First-principles data

Q: What does DFT-r2SCAN give for an O atom (bonded to 1 In, 1 Ga and 1 Zn; 3.44 Å from the defect) at an O vacancy (charge +2; the missing O was bonded to 1 In, 2 Ga and 1 Zn; nearest metals Ga at 2.1 Å, In at 2.2 Å, Ga at 2.3 Å, Zn at 2.4 Å and Ga at 3.6 Å) in amorphous InGaZnO4 (cooled at 270 K/ps) (remark: not checked against measurements; a learned potential made the glass; without the cell's charged background, about 0.2 eV higher per unit of positive charge; with the core hole its sign may differ)?
A: The O 1s binding energy shift in the initial-state approximation, relative to the O mean in the pristine film is 0.22 eV and the ΔEB(O 1s, initial state) with respect to the same site in the defect-free cell is 0.42 eV.